## Al2BaTe4 (space group P4/nbm, #125)
GW (G0W0 from PBEsol) results
calculated lowest direct band-gap energy E_dir: 2.441 eV

## ordered Hg0.75Zn0.25Se (space group I-42m, #121)
N12-SX results
calculated lowest direct band-gap energy E_dir: 0.293 eV

## HfSe6Sn2 (space group P-31m, #162), free-standing 2D crystal, 3 monolayers
HSE06+D3 results
calculated lowest direct band-gap energy E_dir: 1.235 eV

## (110) As3In6P2Sb surface (space group P2/m, #10), 3.4 Å thick
hybrid DFT (HSE06) results
calculated lowest direct band-gap energy E_dir: 0.491 eV